First-principles data

With rev-vdW-DF2, we obtain for trimethylindium adsorbed on clean NiAl(110) (coverage 1.08 per nm², reacted: split into InC2H6 (on Al and Ni) and CH3 (on Al and Ni), 1 In-C bond opened) a shortest adsorbate–surface In–Ni distance of 2.74 Å.